With r²SCAN, we obtain for hexagonal CaRh$_{6}$Sb$_{4}$ in P-6m2 an interband imaginary permittivity ε″ at 0.5 eV of 35, an interband imaginary permittivity ε″ at 0.75 eV of 27, an interband imaginary permittivity ε″ at 1 eV of 25, an interband imaginary permittivity ε″ at 1.25 eV of 25, an interband imaginary permittivity ε″ at 1.5 eV of 24 and an interband imaginary permittivity ε″ at 2 eV of 20.